Simulation summary

Calculations on orthorhombic TiAl<sub>5</sub>Mo<sub>3</sub>Ni<sub>3</sub> [No. 35] with PBEsol (remark: doubtful: the cell and its end members may not have kept one structure) yield an energy of mixing from Ti2MoNi and Al2MoNi in the P4/mmm structure of -9.186 meV/atom.
Calculations on orthorhombic TiAlMoNi [No. 35] with r²SCAN (remark: doubtful: the cell and its end members may not have kept one structure) yield an energy of mixing from Ti2MoNi and Al2MoNi in the P4/mmm structure of -2.515 meV/atom.